Formula & Symmetry & Case & Functional & Remark & CBM depth below vacuum [eV] \\
\hline
Na4GaI5 & C2/m, no. 12 & (100) surface, 19.7 Å film & SCAN & - & 1.97 \\
CoO8Cl2 & - & S-on-Cl substitution in a sheet, 1 in 6 & r2SCAN meta-GGA & doubtful & 7.59 \\
CaMgGe & Pnma, no. 62 & (100) surface, 14.8 Å film & HSE03+SOC & - & 1.85 \\
TiSiO4 & P63mc, no. 186 & (10-10) surface, 4.8 Å film & r2SCAN+rVV10 & - & 5.28 \\
MgPb3SnS5 & R3m, no. 160 & (11-20) surface, 4.0 Å film & TASK & - & 1.95 \\
ordered CdSe0.5Te0.5 & Pmn21, no. 31 & (010) surface, 8.9 Å film & DFT (PBEsol) & - & 4.14 \\
ordered Hf0.8Zr0.2Se2 & C2/m, no. 12 & sheet, 1 layer & rVV10 & - & 5.09 \\
Hf3Zr2S2Se8 & Cm, no. 8 & sheet, 1 layer & HSEsol+SOC & - & 4.96 \\
ordered Sn0.5Ge0.5Se & - & sheet & HLE17 & - & 4.11 \\
BiInSe3 & Pnma, no. 62 & (100) surface, 9.8 Å film & PBEsol+D3(BJ) & - & 4.96 \\
Cs3BAs2 & C2/c, no. 15 & (110) surface, 6.7 Å film & HSE06 hybrid DFT & - & 1.17 \\
KBiO2 & C2/c & (100) surface, 6.4 Å film & TPSS & - & 2.37 \\